compound & symmetry & system & theory & remark & surface energy σ [J m⁻²] \\
\hline
ordered GaP0.5Sb0.5 & C2/m & (010) surface plane, 7.3 Å film & DFT-HSE06 & doubtful: it includes the strain energy of another functional's geometry & 0.5 \\
Cu1 Pd2 Zr1 & Pmmn & (100) surface plane, 6.8 Å film & HISS+SOC & doubtful: it includes the strain energy of another functional's geometry & 1.6 \\
Ir1 Li4 O4 & I4/m & (101) surface plane, 9.8 Å film & DFT-HSE06 & not the ground state; doubtful: two programs disagree under PBEsol & 0.5 \\
Ca1 Ge1 Pd2 Si1 & I4mm & (100) surface plane, 6.3 Å film & DFT-r2SCAN & - & 1.2 \\
Ba2 Hg1 Sb2 & Cmc21 & (100) surface plane, 7.3 Å film & DFT-r2SCAN & - & 0.6 \\
Cu1 Ni2 Y1 & R-3m & (11-20) surface plane, 8.1 Å film & DFT-r2SCAN & - & 1.7 \\
Ta5W & P4/mmm & (101) surface, 12.4 Å film & DFT-HSE06 & doubtful: it includes the strain energy of another functional's geometry & 3.0 \\
Fe1 Ge1 Nb1 & Pnma & (010) surface plane, 5.7 Å film & DFT-r2SCAN & doubtful: a missing or small moment may come from starting with too little spin, or none & 2.5 \\
Ag2 Ge1 K2 S4 & Fddd & (001) surface plane, 15.5 Å film & DFT-HSE06 & - & 0.2 \\
Ni5 Ru1 & Pmmn & (010) surface plane, 11.2 Å film & r²SCAN+rVV10 & doubtful: it includes the strain energy of another functional's geometry & 2.7 \\
In3P2As & C2 & (100) surface, 12.6 Å film & DFT-HSE06 & - & 0.6 \\
Au1 Cu1 Ni2 Sn4 & P-3m1 & (10-10) surface plane, 10.5 Å film & DFT-PBEsol & - & 1.1 \\
Ag2 Bi1 P1 Sr2 & P3m1 & (11-20) surface plane, 6.9 Å film & N12 & doubtful: it includes the strain energy of another functional's geometry & 0.5 \\
Pt2 Sc1 Si2 & P4/nmm & (100) surface plane, 7.7 Å film & r²SCAN+SOC & doubtful: it includes the strain energy of another functional's geometry & 1.6 \\
V7Rh & I4/mmm & (100) surface, 4.2 Å film & r²SCAN+SOC & doubtful: it includes the strain energy of another functional's geometry & 2.8 \\
In1 N1 Ti2 & R-3m & (11-20) surface plane, 6.1 Å film & DFT-HSE06 & doubtful: it includes the strain energy of another functional's geometry & 1.8 \\
C1 Si6 Sn1 & Cm & (010) surface plane, 3.6 Å film & DFT-r2SCAN & - & 0.9 \\
Ba1 Ca1 Zn1 & P4/mmm & (110) surface plane, 8.2 Å film & DFT-PBEsol & - & 0.5 \\
Ge1 O6 Si1 Sn1 & P312 & (11-20) surface plane, 7.2 Å film & DFT-PBEsol & doubtful: this method may have relaxed the cell to another structure than the given one & 1.6 \\
Hg1 P2 & Cm & (11-20) surface plane, 6.7 Å film & HISS+SOC & doubtful: it includes the strain energy of another functional's geometry & 0.3 \\
Sc3CoZn2 & P4/mmm & (110) surface, 6.8 Å film & HISS & doubtful: it includes the strain energy of another functional's geometry & 1.6 \\
Al5 Ba1 Zn2 & Immm & (100) surface plane, 10.6 Å film & DFT-HSE06 & doubtful: it includes the strain energy of another functional's geometry & 0.7 \\
Zr3Ga7 & C2/m & (100) surface, 15.0 Å film & DFT-PBEsol & - & 1.6 \\
Co1 Cu1 Ru2 & P-6m2 & (11-20) surface plane, 6.5 Å film & HSEsol & doubtful: it includes the strain energy of another functional's geometry & 2.2 \\